Within vdW-DF3-opt2, In3TiSn2N2 (P3m1) is found to have a formation energy from the elements of -0.2 eV atom⁻¹.

Within PBEsol, ordered Ta₀.₅Nb₀.₅VO₃ (R3, No. 146) is found to have a formation energy from the elements of -2.4 eV atom⁻¹.

Within LAK, HgPb3S3Se (R3m) (remark: doubtful: it includes the strain energy of another functional's geometry) is found to have a formation energy from the elements of -0.5 eV atom⁻¹.

Within SevenNet-l3i5 (machine-learned potential), CoSc₂CGe (C2/m, No. 12) (remark: doubtful: it relaxed to a cell whose proportions differ from the given one's by over 8%) is found to have a formation energy from the elements of -0.6 eV atom⁻¹.

Within LDA, ScTe₂ (Immm, No. 71) (remark: doubtful: it includes the strain energy of another functional's geometry) is found to have a formation energy from the elements of -1.0 eV atom⁻¹.

Sr6IrO (P-31m) was studied in HSE06, where its formation energy from the elements equals -0.6 eV atom⁻¹.

Within BEEF-vdW, RuFe₂Cr (P4mm, No. 99) (remark: not the ground state; doubtful: it includes the strain energy of another functional's geometry) is found to have a formation energy from the elements of 0.1 eV atom⁻¹.

Within optB88-vdW, Sn5C (Fmmm) (remark: doubtful: it includes the strain energy of another functional's geometry) is found to have a formation energy from the elements of 0.7 eV atom⁻¹.

Within SevenNet-l3i5 (machine-learned potential), La2Zr2S7 (Fd-3m) is found to have a formation energy from the elements of -1.8 eV atom⁻¹.

IrSBr (Pmmn, No. 59) was studied in HSE06+D3(BJ) (remark: doubtful: it includes the strain energy of another functional's geometry), where its formation energy from the elements equals -0.6 eV atom⁻¹.

CsScMnBr6 (P312) was studied in r2SCAN, where its formation energy from the elements equals -1.9 eV atom⁻¹.

AlFe₇ (Fm3̄m, No. 225) was studied in OFR2, where its formation energy from the elements equals 0.0 eV atom⁻¹.

Within WC, Sn₄MgSr₃Ba₄ (Pm, No. 6) (remark: doubtful: it includes the strain energy of another functional's geometry) is found to have a formation energy from the elements of -0.6 eV atom⁻¹.

Within PBEsol, Au₃Mn₂ (I4/mmm, No. 139) is found to have a formation energy from the elements of 0.0 eV atom⁻¹.

PuOI (P4/nmm, No. 129) was studied in MACE-MPA-0 (machine-learned potential) (remark: doubtful: it includes the strain energy of another functional's geometry), where its formation energy from the elements equals -2.5 eV atom⁻¹.

ordered Zr₀.₇₅Ti₀.₂₅Sb (P3m1, No. 156) was studied in PBEsol, where its formation energy from the elements equals -0.7 eV atom⁻¹.